[r2SCAN meta-GGA] Cu3Pd6Ta [P21/m, no. 11]: nearest neighbours (Pd–Cu) = 2.53 Å, nearest neighbours (Ta–Pd) = 2.59 Å
[r2SCAN meta-GGA] ordered PdIn0.5Ga0.5 [P4/mmm, no. 123]: nearest neighbours (Pd–Ga) = 2.63 Å, nearest neighbours (Pd–In) = 2.88 Å
[r2SCAN meta-GGA] Li4MnPu3Se8 [R-3m, no. 166]: nearest neighbours (Mn–Se) = 2.77 Å, nearest neighbours (Li–Se) = 2.81 Å, nearest neighbours (Pu–Se) = 2.87 Å
[r2SCAN+rVV10] Cl3PmY [C2/m, no. 12]: nearest neighbours (Y–Cl) = 2.74 Å, nearest neighbours (Pm–Cl) = 2.76 Å
[r2SCAN meta-GGA] CdEuMg [P-62m, no. 189]: nearest neighbours (Mg–Cd) = 3.03 Å, nearest neighbours (Eu–Cd) = 3.28 Å
[r2SCAN meta-GGA] Ni2AuZn4 [I4/mmm]: nearest neighbours (Au–Zn) = 2.54 Å, nearest neighbours (Ni–Zn) = 2.54 Å
[r2SCAN meta-GGA] CoNi [Pmmn, no. 59]: nearest neighbours (Co–Co) = 2.43 Å, nearest neighbours (Ni–Ni) = 2.44 Å, nearest neighbours (Co–Ni) = 2.45 Å
[r2SCAN meta-GGA] Ba3Zn11 [Immm]: nearest neighbours (Zn–Zn) = 2.51 Å, nearest neighbours (Ba–Zn) = 3.36 Å
[r2SCAN meta-GGA] PdSc4Zn3 [P4/mmm, no. 123]: nearest neighbours (Sc–Pd) = 2.85 Å, nearest neighbours (Sc–Zn) = 2.87 Å
[r2SCAN+U] Ca3Cr2Si4O14 [C2/c]: nearest neighbours (Si–O) = 1.59 Å, nearest neighbours (Cr–O) = 1.90 Å, nearest neighbours (Ca–O) = 2.18 Å
[r2SCAN meta-GGA] AgMg2Pd6 [P42/mnm, no. 136]: nearest neighbours (Mg–Pd) = 2.73 Å, nearest neighbours (Pd–Ag) = 2.76 Å
[r2SCAN+rVV10] Y4BiPSe2 [P2/m]: nearest neighbours (Y–P) = 2.82 Å, nearest neighbours (Y–Se) = 2.86 Å, nearest neighbours (Y–Bi) = 3.01 Å
[r2SCAN meta-GGA] ordered Ba0.5Sr2.5Zn2 [P4/mmm, no. 123]: nearest neighbours (Sr–Zn) = 3.34 Å, nearest neighbours (Ba–Ba) = 3.94 Å
[r2SCAN meta-GGA] Y6CuAg5 [Immm]: nearest neighbours (Y–Cu) = 3.06 Å, nearest neighbours (Y–Ag) = 3.09 Å
[r2SCAN meta-GGA] Ga4La6Pt13 [Im-3m, no. 229]: nearest neighbours (Pt–Ga) = 2.61 Å, nearest neighbours (La–Pt) = 2.94 Å
[r2SCAN+rVV10] K2CuAs [Cmcm]: nearest neighbours (Cu–As) = 2.32 Å, nearest neighbours (K–K) = 3.36 Å
[r2SCAN meta-GGA] Ir3NbTa2 [Imma, no. 74]: nearest neighbours (Ta–Ir) = 2.67 Å, nearest neighbours (Nb–Nb) = 2.75 Å
[r2SCAN meta-GGA] NbO8P2Rb [P21/c, no. 14]: nearest neighbours (P–O) = 1.48 Å, nearest neighbours (Nb–O) = 1.72 Å, nearest neighbours (Rb–O) = 2.79 Å
[r2SCAN+rVV10] Ho2Sb5 [P21/m, no. 11]: nearest neighbours (Sb–Sb) = 2.83 Å, nearest neighbours (Ho–Sb) = 3.08 Å
[r2SCAN meta-GGA] Cu3La2NiSb4 [P-4m2, no. 115]: nearest neighbours (Cu–Sb) = 2.52 Å, nearest neighbours (Ni–Sb) = 2.62 Å, nearest neighbours (La–Ni) = 3.31 Å
[r2SCAN+rVV10] MnS5SbSn2 [Cmc21, no. 36]: nearest neighbours (Mn–S) = 2.29 Å, nearest neighbours (Sn–S) = 2.52 Å, nearest neighbours (Sb–S) = 2.55 Å
[r2SCAN meta-GGA] Nb4VB6 [Cmmm]: nearest neighbours (B–B) = 1.71 Å, nearest neighbours (Nb–B) = 2.34 Å, nearest neighbours (V–B) = 2.41 Å
[r2SCAN meta-GGA] FeGe2Tb [P21/m, no. 11]: nearest neighbours (Fe–Ge) = 2.30 Å, nearest neighbours (Tb–Ge) = 3.06 Å
[r2SCAN meta-GGA] VPd5 [Amm2]: nearest neighbours (V–Pd) = 2.64 Å, nearest neighbours (Pd–Pd) = 2.70 Å
[r2SCAN+rVV10] C9H14N4O [P-1, no. 2]: nearest neighbours (H–N) = 1.02 Å, nearest neighbours (C–H) = 1.09 Å, nearest neighbours (C–N) = 1.30 Å, nearest neighbours (C–O) = 1.34 Å
[r2SCAN meta-GGA] pyrochlore ytterbium ruthenate: nearest neighbours (Ru–O) = 1.98 Å, nearest neighbours (Yb–O) = 2.18 Å
[r2SCAN meta-GGA] Rh6Ti5Zr [Cmmm, no. 65]: nearest neighbours (Ti–Rh) = 2.61 Å, nearest neighbours (Zr–Rh) = 2.82 Å
[r2SCAN+rVV10] I6InNa5 [C2/m, no. 12]: nearest neighbours (Na–I) = 3.12 Å, nearest neighbours (In–I) = 3.38 Å
[r2SCAN meta-GGA] AgCuO4V [I-4, no. 82]: nearest neighbours (V–O) = 1.72 Å, nearest neighbours (Cu–O) = 1.92 Å, nearest neighbours (Ag–O) = 2.35 Å
[r2SCAN+U] Br2F3Pu2 [C2/m, no. 12]: nearest neighbours (Pu–F) = 2.42 Å, nearest neighbours (Pu–Br) = 3.07 Å
[r2SCAN+rVV10] Ag2Ba2Se2Te [C2/m, no. 12]: nearest neighbours (Ag–Se) = 2.67 Å, nearest neighbours (Ag–Te) = 2.85 Å, nearest neighbours (Ba–Se) = 3.20 Å
[r2SCAN+rVV10] AsBiCs2Yb2 [P4mm, no. 99]: nearest neighbours (Yb–As) = 2.95 Å, nearest neighbours (Yb–Bi) = 3.18 Å, nearest neighbours (Cs–Bi) = 3.83 Å, nearest neighbours (Cs–As) = 3.90 Å